crystal; symmetry; case; theory; remark; RPBE-calculated adsorption energy E_ads for NH3 [eV]
Pb5Ta3O12F; No. 176; (0001) facet; RPBE; relaxed again to a volume 10% larger than its try's; -0.35
ZnCr2O4; Fd-3m; (100) surface, slab: large; RPBE; -; -1.01